formula	symmetry	theory	average volume per atom [Å3/atom]
Cu2 Hf1 Mn1 S4	No. 31	r²SCAN+rVV10	18
Cu2Fe2WS5	P-1	r²SCAN+rVV10	17